Calculated properties

When SSe3Zn4 (space group P3m1, no. 156) (under an applied pressure of 3 GPa) is calculated with TPSS, the computed E_g^dir is 1.691 eV.